amorphous In-Ga oxide (In:Ga = 3:1), In atom (bonded to 5 O; 2.98 Å from the defect) at interstitial H (charge +1; as a hydroxyl; nearest metals Ga at 2.2 Å, In at 2.6 Å, In at 3.0 Å, Ga at 3.1 Å and In at 3.2 Å) / HSE06 on r2SCAN geometries (remark: such values missed their lab check, which had only other elements; a learned potential made the glass) / ¹¹⁵In NQCC (C_Q): 202 MHz
a-InGaZnO (In:Ga:Zn = 3:2:1), In atom (bonded to 6 O; to 5 O without the defect; 3.41 Å from the defect) at an O vacancy holding one H (charge -1; as H on metal; the missing O was bonded to 1 In and 2 Ga; nearest metals Ga at 1.8 Å, In at 2.4 Å, Ga at 2.8 Å, In at 3.4 Å and Ga at 3.5 Å) / LAK on r2SCAN geometries (remark: such values missed their lab check, which had only other elements; a learned potential made the glass; it may ionize in a larger cell; metals trap two of the electrons, and in HSE06 such forms are almost never as stable as charge +1) / ¹¹⁵In NQCC (C_Q): -237 MHz
glassy In2O3, In atom (with a share of the trapped electrons; neighbours O at 2.09, 2.27, 2.30 and 2.61 Å; nearest metal In at 2.80 Å; 1.85 Å from the defect) at an O vacancy (charge 0; the missing O was bonded to 3 In; nearest metals In at 1.9 Å, In at 2.0 Å, In at 2.3 Å, In at 2.5 Å and In at 3.4 Å) / r²SCAN (remark: such values missed their lab check, which had only other elements; a learned potential made the glass; it may ionize in a larger cell; includes a lasting rearrangement of the glass) / ¹¹⁵In NQCC (C_Q): -446 MHz / EFG asymmetry parameter η: 0.28
a-InGaZnO (In:Ga:Zn = 2:1:1), In atom (bonded to 5 O; to 6 O without the defect; 3.56 Å from the defect) at an O vacancy holding two H (charge 0; as two H on metals; the missing O was bonded to 3 In; nearest metals In at 1.9 Å, In at 2.1 Å, In at 2.3 Å, In at 3.1 Å and Ga at 3.4 Å) / LAK on r2SCAN geometries (remark: such values missed their lab check, which had only other elements; a learned potential made the glass; the sign means little, as η is near 1) / ¹¹⁵In NQCC (C_Q): 143 MHz
amorphous In-Zn mixed oxide with a molar In-to-Zn ratio of 2:1, In atom (bonded to 5 O; 3.09 Å from the defect) at an O vacancy holding one H (charge +1; as H on metal; the missing O was bonded to 3 In; nearest metals In at 2.0 Å, In at 2.3 Å, In at 2.4 Å, In at 3.1 Å and In at 3.2 Å) / r²SCAN (remark: such values missed their lab check, which had only other elements; a learned potential made the glass; the structure isn't a minimum in HSE06) / ¹¹⁵In NQCC (C_Q): 131 MHz / EFG asymmetry parameter η: 0.21
amorphous In-Ga-Zn oxide (In:Ga:Zn = 5:1:6), In atom (bonded to 4 O at 2.03 to 2.10 Å), defect-free, quenched sample 5 / r²SCAN (remark: such values missed their lab check, which had only other elements; a learned potential made the glass) / ¹¹⁵In NQCC (C_Q): -180 MHz / EFG asymmetry parameter η: 0.72
non-crystalline InGaZnO4 formed by cooling at 3 kelvin per picosecond, In atom (bonded to 5 O; 2.68 Å from the defect) at interstitial H (charge +1; as a hydroxyl; nearest metals Ga at 2.2 Å, Zn at 2.4 Å, Zn at 2.4 Å, Zn at 2.5 Å and In at 2.7 Å) / r²SCAN (remark: such values missed their lab check, which had only other elements; a learned potential made the glass) / ¹¹⁵In NQCC (C_Q): 288 MHz / EFG asymmetry parameter η: 0.29
a-InGaZnO (In:Ga:Zn = 10:1:1), In atom (bonded to 5 O; 3.65 Å from the defect) at an O vacancy with one H 2.6 Å away (charge -1; as H on metal; the missing O was bonded to 3 In; the metals nearest to the vacant site are In at 1.9 Å, In at 2.2 Å, In at 2.3 Å, In at 2.9 Å and Zn at 3.2 Å) / LAK on r2SCAN geometries (remark: such values missed their lab check, which had only other elements; a learned potential made the glass; it may ionize in a larger cell; metals trap two of the electrons, and in HSE06 such forms are almost never as stable as charge +1) / ¹¹⁵In NQCC (C_Q): -143 MHz
amorphous In-Zn mixed oxide with a molar In-to-Zn ratio of 5:1, In atom (bonded to 5 O; 3.79 Å from the defect) at an O vacancy (charge 0; the missing O was bonded to 3 In; nearest metals In at 1.7 Å, In at 1.8 Å, In at 2.1 Å, In at 3.5 Å and In at 3.8 Å) / LAK on r2SCAN geometries (remark: such values missed their lab check, which had only other elements; a learned potential made the glass; it may ionize in a larger cell) / ¹¹⁵In NQCC (C_Q): 233 MHz
amorphous In-Ga mixed oxide with a molar In-to-Ga ratio of 2:1, In atom (bonded to 6 O at 2.09 to 2.34 Å), defect-free, quenched sample 5 / HSE06 on r2SCAN geometries (remark: such values missed their lab check, which had only other elements; a learned potential made the glass; the sign means little, as η is near 1) / ¹¹⁵In NQCC (C_Q): 181 MHz
a-InGaZnO (In:Ga:Zn = 2:3:1), In atom (bonded to 5 O at 2.00 to 2.35 Å), defect-free, quenched sample 4 / HSE06 on r2SCAN geometries (remark: such values missed their lab check, which had only other elements; a learned potential made the glass) / ¹¹⁵In NQCC (C_Q): -312 MHz
amorphous In-Ga mixed oxide with a molar In-to-Ga ratio of 1:2, In atom (bonded to 6 O at 2.08 to 2.33 Å), defect-free, quenched sample 3 / r²SCAN (remark: such values missed their lab check, which had only other elements; a learned potential made the glass; the sign means little, as η is near 1) / ¹¹⁵In NQCC (C_Q): 247 MHz / EFG asymmetry parameter η: 0.99
a-InGaZnO (In:Ga:Zn = 1:4:1), In atom (bonded to 6 O; 3.72 Å from the defect) at interstitial H (charge -1; as H on metal; nearest metals In at 1.8 Å, In at 3.0 Å, Ga at 3.1 Å, Ga at 3.2 Å and Ga at 3.2 Å) / HSE06 on r2SCAN geometries (remark: such values missed their lab check, which had only other elements; a learned potential made the glass; usually not the lowest form at this charge; includes a lasting rearrangement of the glass) / ¹¹⁵In NQCC (C_Q): -141 MHz
a-InGaZnO (In:Ga:Zn = 2:1:3), In atom (bonded to 5 O; to 6 O without the defect; 2.63 Å from the defect) at an O vacancy holding one H (charge +1; as H on metal; the missing O was bonded to 3 In; nearest metals In at 2.1 Å, In at 2.2 Å, In at 2.6 Å, Ga at 2.7 Å and Ga at 3.2 Å) / HSE06 on r2SCAN geometries (remark: such values missed their lab check, which had only other elements; a learned potential made the glass) / ¹¹⁵In NQCC (C_Q): 282 MHz
a-InGaZnO (In:Ga:Zn = 3:1:1), In atom (neighbours O at 2.05, 2.12, 2.14, 2.17, 2.23 and 2.63 Å; nearest metal In at 3.13 Å; 2.89 Å from the defect) at interstitial H (charge +1; as a hydroxyl; nearest metals In at 2.3 Å, In at 2.6 Å, In at 2.7 Å, In at 2.9 Å and In at 3.3 Å) / HSE06 on r2SCAN geometries (remark: such values missed their lab check, which had only other elements; a learned potential made the glass; includes a lasting rearrangement of the glass) / ¹¹⁵In NQCC (C_Q): 221 MHz / EFG asymmetry parameter η: 0.69
amorphous In-Zn mixed oxide with a molar In-to-Zn ratio of 1:2, In atom (bonded to 4 O; to 5 O without the defect; 2.33 Å from the defect) at an O vacancy (charge +2; the missing O was bonded to 2 In and 2 Zn; nearest metals In at 2.2 Å, Zn at 2.2 Å, In at 2.3 Å, Zn at 2.8 Å and Zn at 3.4 Å) / r²SCAN (remark: such values missed their lab check, which had only other elements; a learned potential made the glass) / ¹¹⁵In NQCC (C_Q): -260 MHz / EFG asymmetry parameter η: 0.71
a-InGaZnO (In:Ga:Zn = 1:1:2), In atom (bonded to 5 O; to 4 O without the defect; 3.84 Å from the defect) at interstitial H (charge -1; as a hydroxyl; nearest metals Zn at 2.5 Å, Zn at 2.5 Å, Zn at 2.7 Å, Ga at 2.8 Å and In at 3.1 Å) / HSE06 on r2SCAN geometries (remark: such values missed their lab check, which had only other elements; a learned potential made the glass; it may ionize in a larger cell; metals trap two of the electrons, and in HSE06 such forms are almost never as stable as charge +1; includes a lasting rearrangement of the glass) / ¹¹⁵In NQCC (C_Q): -407 MHz
a-InGaZnO (In:Ga:Zn = 3:1:2), In atom (with a share of the trapped electrons; neighbours O at 2.16, 2.23, 2.27, 2.28 and 2.36 Å; nearest metal In at 3.05 Å; 1.74 Å from the defect) at an O vacancy with one H 2.0 Å away (charge -1; as H on metal; the missing O was bonded to 3 In; the metals nearest to the vacant site are In at 1.7 Å, In at 1.7 Å, In at 2.2 Å, Ga at 3.6 Å and Ga at 3.6 Å) / LAK on r2SCAN geometries (remark: such values missed their lab check, which had only other elements; a learned potential made the glass; metals trap two of the electrons, and in HSE06 such forms are almost never as stable as charge +1) / ¹¹⁵In NQCC (C_Q): -161 MHz / EFG asymmetry parameter η: 0.59
amorphous In-Zn mixed oxide with a molar In-to-Zn ratio of 1:5, In atom (bonded to 5 O; 2.87 Å from the defect) at an O vacancy holding one H (charge +1; as H on metal; the missing O was bonded to 2 In and 2 Zn; nearest metals Zn at 2.0 Å, Zn at 2.0 Å, In at 2.2 Å, In at 2.9 Å and Zn at 3.2 Å) / HSE06 on r2SCAN geometries (remark: such values missed their lab check, which had only other elements; a learned potential made the glass) / ¹¹⁵In NQCC (C_Q): 258 MHz
amorphous In-Ga mixed oxide with a molar In-to-Ga ratio of 1:1, In atom (bonded to 5 O at 2.07 to 2.21 Å), defect-free, quenched sample 5 / HSE06 on r2SCAN geometries (remark: such values missed their lab check, which had only other elements; a learned potential made the glass) / ¹¹⁵In NQCC (C_Q): 308 MHz
a-InGaZnO (In:Ga:Zn = 1:2:1), In atom (bonded to 5 O; 2.95 Å from the defect) at interstitial H (charge +1; as a hydroxyl; nearest metals Ga at 2.3 Å, Ga at 2.4 Å, In at 2.8 Å, Ga at 2.9 Å and In at 3.0 Å) / r²SCAN (remark: such values missed their lab check, which had only other elements; a learned potential made the glass; includes a lasting rearrangement of the glass) / ¹¹⁵In NQCC (C_Q): -251 MHz / EFG asymmetry parameter η: 0.63
amorphous In-Ga mixed oxide with a molar In-to-Ga ratio of 1:5, In atom (bonded to 6 O; 2.77 Å from the defect) at an O vacancy holding two H (charge +2; as one H on metal and a hydroxyl; the missing O was bonded to 1 In and 2 Ga; nearest metals Ga at 1.8 Å, Ga at 1.9 Å, In at 2.3 Å, Ga at 3.1 Å and Ga at 3.3 Å) / r²SCAN (remark: such values missed their lab check, which had only other elements; a learned potential made the glass) / ¹¹⁵In NQCC (C_Q): 221 MHz / EFG asymmetry parameter η: 0.86